## a-InGaZnO (In:Ga:Zn = 2:2:1), O atom (bonded to 2 Ga and 1 Zn; 2.77 Å from the defect) at interstitial H (charge -1; as H on metal; nearest metals Ga at 1.6 Å, In at 1.9 Å, Ga at 2.7 Å, Zn at 3.1 Å and Ga at 3.2 Å)
HSE06 on r²SCAN geometries results
remark: such values missed their lab check; a learned potential made the glass; usually not the lowest form at this charge
¹⁷O NMR quadrupolar coupling parameter C_Q: 5.63 MHz

## a-InGaZnO (In:Ga:Zn = 4:2:3), O atom (bonded to 2 In and 1 Ga at 1.84 to 2.09 Å), defect-free, quenched sample 1
HSE06 on r²SCAN geometries results
remark: such values missed their lab check; a learned potential made the glass
¹⁷O NMR quadrupolar coupling parameter C_Q: 4.42 MHz

## amorphous In-Zn-O with In:Zn = 5:1, O atom (bonded to 3 In; 1.88 Å from the defect) at interstitial H (charge +1; as a hydroxyl; nearest metals In at 2.6 Å, In at 2.7 Å, In at 2.9 Å, In at 3.0 Å and In at 3.2 Å)
LAK on r²SCAN geometries results
remark: such values missed their lab check; a learned potential made the glass
¹⁷O NMR quadrupolar coupling parameter C_Q: -2.77 MHz

## amorphous InGaZnO4 of low density (4.75 g/cm³), O atom (bonded to 2 Ga and 1 Zn; 2.99 Å from the defect) at an O vacancy (charge 0; the missing O was bonded to 1 In, 2 Ga and 1 Zn; nearest metals Ga at 1.6 Å, In at 2.1 Å, Ga at 2.2 Å, Zn at 2.5 Å and Ga at 2.9 Å)
LAK on r²SCAN geometries results
remark: such values missed their lab check; a learned potential made the glass
¹⁷O NMR quadrupolar coupling parameter C_Q: 4.66 MHz

## a-InGaZnO (In:Ga:Zn = 2:1:1), O atom (bonded to 2 In and 1 Ga; to 3 In and 1 Ga without the defect; 3.34 Å from the defect) at an O vacancy (charge 0; the missing O was bonded to 4 In; nearest metals In at 1.9 Å, In at 2.2 Å, In at 2.6 Å, In at 2.7 Å and Zn at 3.2 Å)
DFT (r2SCAN) results
remark: such values missed their lab check; a learned potential made the glass
¹⁷O NMR quadrupolar coupling parameter C_Q: 5.70 MHz
EFG tensor asymmetry: 0.54

## amorphous In₂O₃ (a-In₂O₃), O atom (bonded to 4 In; 3.09 Å from the defect) at an O vacancy holding one H (charge +1; as H on metal; the missing O was bonded to 4 In; nearest metals In at 1.9 Å, In at 2.2 Å, In at 2.3 Å, In at 2.5 Å and In at 3.7 Å)
DFT (r2SCAN) results
remark: such values missed their lab check; a learned potential made the glass
¹⁷O NMR quadrupolar coupling parameter C_Q: -2.38 MHz
EFG tensor asymmetry: 0.35

## amorphous In-Zn oxide (In:Zn = 1:1), O atom (bonded to 4 In; 3.05 Å from the defect) at an O vacancy (charge +2; the missing O was bonded to 2 In and 2 Zn; nearest metals Zn at 2.1 Å, In at 2.3 Å, In at 2.5 Å, Zn at 3.0 Å and Zn at 3.1 Å)
LAK on r²SCAN geometries results
remark: such values missed their lab check; a learned potential made the glass
¹⁷O NMR quadrupolar coupling parameter C_Q: -1.61 MHz

## a-InGaZnO (In:Ga:Zn = 1:1:4), O atom (bonded to 4 Zn; 3.22 Å from the defect) at an O vacancy (charge 0; the missing O was bonded to 1 In, 1 Ga and 2 Zn; nearest metals Ga at 1.6 Å, Zn at 1.7 Å, In at 2.4 Å, Zn at 2.6 Å and Zn at 3.3 Å)
HSE06 on r²SCAN geometries results
remark: such values missed their lab check; a learned potential made the glass
¹⁷O NMR quadrupolar coupling parameter C_Q: -2.71 MHz

## amorphous In-Ga-Zn oxide (In:Ga:Zn = 3:1:2), O atom (bonded to 2 In and 1 Ga; 3.59 Å from the defect) at interstitial H (charge +1; as a hydroxyl; nearest metals Zn at 2.3 Å, Ga at 2.4 Å, Zn at 2.7 Å, In at 2.8 Å and Ga at 2.9 Å)
DFT (r2SCAN) results
remark: such values missed their lab check; a learned potential made the glass
¹⁷O NMR quadrupolar coupling parameter C_Q: -3.27 MHz
EFG tensor asymmetry: 0.77

## a-InGaZnO (In:Ga:Zn = 10:1:1), O atom (bonded to 3 In at 2.05 to 2.15 Å), defect-free, quenched sample 1
LAK on r²SCAN geometries results
remark: such values missed their lab check; a learned potential made the glass
¹⁷O NMR quadrupolar coupling parameter C_Q: 3.32 MHz

## amorphous Ga-Zn-O with Ga:Zn = 1:1, O atom (bonded to 2 Ga and 1 Zn at 1.89 to 1.95 Å), defect-free, quenched sample 2
DFT (r2SCAN) results
remark: such values missed their lab check; a learned potential made the glass
¹⁷O NMR quadrupolar coupling parameter C_Q: 3.74 MHz
EFG tensor asymmetry: 0.60

## a-InGaZnO (In:Ga:Zn = 2:1:3), O atom (bonded to 2 In and 1 Ga; 3.08 Å from the defect) at an O vacancy holding one H (charge -1; as H on metal; the missing O was bonded to 2 In, 1 Ga and 1 Zn; nearest metals In at 2.1 Å, Zn at 2.1 Å, Ga at 2.1 Å, In at 2.2 Å and Zn at 3.3 Å)
LAK on r²SCAN geometries results
remark: such values missed their lab check; a learned potential made the glass; metals trap two of the electrons, and in HSE06 such forms are almost never as stable as charge +1; includes a lasting rearrangement of the glass
¹⁷O NMR quadrupolar coupling parameter C_Q: 5.17 MHz

## a-InGaZnO (In:Ga:Zn = 1:1:2), O atom (bonded to 3 In and 1 Zn; 3.22 Å from the defect) at interstitial H (charge -1; as a hydroxyl; nearest metals Zn at 2.4 Å, Zn at 2.5 Å, In at 2.7 Å, Zn at 2.8 Å and Zn at 3.3 Å)
HSE06 on r²SCAN geometries results
remark: such values missed their lab check; a learned potential made the glass; metals trap two of the electrons, and in HSE06 such forms are almost never as stable as charge +1; includes a lasting rearrangement of the glass
¹⁷O NMR quadrupolar coupling parameter C_Q: 1.51 MHz

## a-InGaZnO (In:Ga:Zn = 3:1:1), O atom (bonded to 2 In and 1 Zn at 1.94 to 2.14 Å), defect-free, quenched sample 1
DFT (r2SCAN) results
remark: such values missed their lab check; a learned potential made the glass
¹⁷O NMR quadrupolar coupling parameter C_Q: -4.99 MHz
EFG tensor asymmetry: 0.82

## amorphous In-Ga-O with In:Ga = 1:5, O atom (neighbours Ga at 1.86 Å (which has 4 O), Ga at 1.87 Å (5 O), Ga at 1.90 Å (4 O); 2.49 Å from the defect) at an O vacancy holding one H (charge +1; as H on metal; the missing O was bonded to 3 Ga; nearest metals Ga at 1.8 Å, Ga at 2.2 Å, Ga at 2.3 Å, Ga at 2.8 Å and Ga at 3.4 Å)
DFT (r2SCAN) results
remark: such values missed their lab check; a learned potential made the glass
¹⁷O NMR quadrupolar coupling parameter C_Q: 5.39 MHz
EFG tensor asymmetry: 0.48

## amorphous In-Zn-O with In:Zn = 1:3, O atom (bonded to 4 Zn; 3.10 Å from the defect) at an O vacancy (charge 0; the missing O was bonded to 2 In and 2 Zn; nearest metals In at 1.4 Å, Zn at 2.1 Å, In at 2.7 Å, Zn at 3.2 Å and Zn at 3.3 Å)
HSE06 on r²SCAN geometries results
remark: such values missed their lab check; a learned potential made the glass; includes a lasting rearrangement of the glass
¹⁷O NMR quadrupolar coupling parameter C_Q: 3.43 MHz

## a-InGaZnO (In:Ga:Zn = 1:3:6), O atom (bonded to 1 In and 3 Zn; to 2 In and 2 Zn without the defect; 3.64 Å from the defect) at interstitial H (charge -1; as a hydroxyl; nearest metals Zn at 2.4 Å, Zn at 2.5 Å, Zn at 2.6 Å, Ga at 2.6 Å and Zn at 3.0 Å)
HSE06 on r²SCAN geometries results
remark: such values missed their lab check; a learned potential made the glass; metals trap two of the electrons, and in HSE06 such forms are almost never as stable as charge +1; includes a lasting rearrangement of the glass
¹⁷O NMR quadrupolar coupling parameter C_Q: 2.57 MHz

## amorphous In-Ga-Zn oxide (In:Ga:Zn = 1:3:2), O atom (bonded to 2 Ga and 2 Zn; 2.98 Å from the defect) at an O vacancy holding one H (charge -1; as H on metal; the missing O was bonded to 1 In and 3 Ga; nearest metals Ga at 1.8 Å, Ga at 2.2 Å, In at 2.2 Å, Ga at 2.4 Å and Ga at 3.0 Å)
HSE06 on r²SCAN geometries results
remark: such values missed their lab check; a learned potential made the glass; metals trap two of the electrons, and in HSE06 such forms are almost never as stable as charge +1; includes a lasting rearrangement of the glass
¹⁷O NMR quadrupolar coupling parameter C_Q: 3.96 MHz

## amorphous In-Ga-Zn oxide (In:Ga:Zn = 3:2:1), O atom (bonded to 3 In and 1 Ga at 1.85 to 2.32 Å), defect-free, quenched sample 2
r²SCAN with semicore states results
remark: such values missed their lab check; a learned potential made the glass; the sign means little, as η is near 1
¹⁷O NMR quadrupolar coupling parameter C_Q: -2.69 MHz

## amorphous Ga-Zn-O with Ga:Zn = 5:1, O atom (bonded to 4 Ga at 1.84 to 2.30 Å), defect-free, quenched sample 2
r²SCAN with semicore states results
remark: such values missed their lab check; a learned potential made the glass
¹⁷O NMR quadrupolar coupling parameter C_Q: 2.74 MHz

## amorphous In-Ga-O with In:Ga = 2:1, O atom (bonded to 4 In; 3.29 Å from the defect) at an O vacancy holding two H (charge +2; as one H on metal and a hydroxyl; the missing O was bonded to 4 In; nearest metals In at 2.1 Å, In at 2.2 Å, In at 2.3 Å, In at 2.6 Å and In at 3.6 Å)
HSE06 on r²SCAN geometries results
remark: such values missed their lab check; a learned potential made the glass
¹⁷O NMR quadrupolar coupling parameter C_Q: -2.37 MHz

## amorphous Ga-Zn oxide (Ga:Zn = 1:2), O atom (bonded to 2 Ga and 1 Zn; 2.52 Å from the defect) at interstitial H (charge +1; as a hydroxyl; nearest metals Ga at 2.4 Å, Zn at 2.5 Å, Zn at 2.6 Å, Ga at 2.8 Å and Zn at 3.1 Å)
HSE06 on r²SCAN geometries results
remark: such values missed their lab check; a learned potential made the glass
¹⁷O NMR quadrupolar coupling parameter C_Q: -4.66 MHz

## amorphous In-Ga-Zn oxide (In:Ga:Zn = 2:1:2), O atom (bonded to 3 In and 1 Zn; 3.39 Å from the defect) at an O vacancy (charge +2; the missing O was bonded to 2 In, 1 Ga and 1 Zn; nearest metals Ga at 2.1 Å, Zn at 2.4 Å, In at 2.4 Å, In at 2.6 Å and Ga at 3.2 Å)
HSE06 on r²SCAN geometries results
remark: such values missed their lab check; a learned potential made the glass
¹⁷O NMR quadrupolar coupling parameter C_Q: 1.28 MHz

## amorphous Ga₂O₃ (a-Ga₂O₃), O atom (bonded to 3 Ga; 2.88 Å from the defect) at interstitial H (charge -1; as H on metal; nearest metals Ga at 1.5 Å, Ga at 2.7 Å, Ga at 2.9 Å, Ga at 3.1 Å and Ga at 3.4 Å)
DFT (r2SCAN) results
remark: such values missed their lab check; a learned potential made the glass; usually not the lowest form at this charge
¹⁷O NMR quadrupolar coupling parameter C_Q: 5.07 MHz
EFG tensor asymmetry: 0.72